{"compound": "otherwise H-covered 4H-SiC(11-20)", "system": "reaction F* + H* → HF(g) (recombinative desorption) at two bonded surface atoms (Si-F and C-H), 1.07 nm² cell", "method": "r2SCAN+rVV10", "saddle-point distance R(F···H) of the bond formed in the reaction [Å]": 0.98, "TS bond length of the scissile C-H bond [Å]": 1.80, "TS bond length of the scissile Si-F bond [Å]": 2.75}
{"compound": "otherwise Cl-terminated Si(001)-(2×1)", "system": "reaction F* + H* → HF(g) (recombinative desorption) at the two atoms of one dimer (Si-F and Si-H), 2.36 nm² supercell", "method": "r2SCAN+rVV10", "remark": "the saddle may be that of another motion", "saddle-point distance R(F···H) of the bond formed in the reaction [Å]": 0.94, "TS bond length of the scissile Si-H bond [Å]": 3.28, "TS bond length of the scissile Si-F bond [Å]": 2.22, "imaginary wavenumber of the transition state (lower limit) [cm⁻¹]": 212}